First-principles data

Q: What does HISS give for a nitrogen-on-oxygen substitution in ordered Hf0.5Zr0.5O2 [Pc] (at an O site coordinated by 2 Hf and 2 Zr (mean distance 2.19 Å), magnetic moment 0 μB in charge state +7 and 1 μB in charge state +6, metastable configuration in charge state +6) (remark: it has rearranged away from the named sites; one charge is never the lowest (negative U); an unsure charge correction; a lower structure may be missing; such values missed their lab check)?
A: The FWHM at 0 K of the luminescence from electron capture by a centre of charge +7 is 0.48 eV.

Task: estimate the r2SCAN+rVV10 result for the reaction O-H* + Zr(NEtMe)4 → O-Zr(NEtMe)3* + HNEtMe (first ligand exchange) on amorphous InGaZnO4 with 6.9 OH per nm² (1.16 nm² cell) (remark: not checked against measurements; one patch of a glass that a learned potential made; the path is probably at a poor site).
Answer: overall reaction energy ΔE (isolated reactants → isolated products) -2.10 eV, reaction energy from isolated reactants to adsorbed products (before desorption) -2.32 eV and ΔE for desorption of the volatile product 0.21 eV

Q: What does transition-state theory with Eckart tunneling on r2SCAN-D4//ωB97X-D3(BJ) give for the gas-phase protolysis NbH3Cp2 + N2H4 → NbH3(NH2NH)Cp + CpH (remark: the same calculation in ωB97M-V missed its lab check on rates)?
A: The log10 of the high-pressure-limit rate constant (cm³ molecule⁻¹ s⁻¹) at 100 °C is -29.0, the log10 of the high-pressure-limit rate constant (cm³ molecule⁻¹ s⁻¹) at 200 °C is -25.9, the log10 of the high-pressure-limit rate constant (cm³ molecule⁻¹ s⁻¹) at 300 °C is -23.9 and the log10 of the high-pressure-limit rate constant (cm³ molecule⁻¹ s⁻¹) at 400 °C is -22.4.

Q: What does r2SCAN+rVV10 give for Zn_4/ZnO(10-10) (wurtzite, bare surface) (lowest in energy among the flat-lying isomers) (remark: the flat form isn't level)?
A: The min. d(Zn–Zn), intracluster is 2.48 Å, the min. distance to a surface oxygen atom is 1.93 Å, the net Bader charge of the cluster is 0.99 e, the Hirshfeld-partitioned net spin moment on the supported cluster is 0.0 μB and the binding energy of the cluster to the surface, relative to the free cluster in the same frozen geometry (positive if bound) is 3.74 eV.